When LiCePd₆ (Fm3̄m, No. 225) is calculated with r2SCAN meta-GGA, the mass density is 10.16 g cm⁻³, the decomposition energy (negative if stable) is 1 meV atom⁻¹, the energy of cohesion is 4.33 eV/atom and the DOS at EF is 0.49 per eV per atom.
When AuGe₂SbTe₄ (Cmmm, No. 65) is calculated with r2SCAN+rVV10, the formation enthalpy is -0.02 eV/atom.
When ordered Mg₀.₅Hg₀.₅O (R3̄m, No. 166) is calculated with r2SCAN+rVV10, the calculated energy band gap is 2.32 eV.
We ran r2SCAN+rVV10 on BaCoRuP₂ (I4̄m2, No. 119) and found that its magnetic moment is 0.00 μ_B/atom.